Computed values

compound & symmetry & system & theory & volume per atom [Å³/atom] \\
\hline
Ni2CoSi2 & I4/mmm, no. 139 & under 3 GPa pressure & DFT (PBE) & 12.1 \\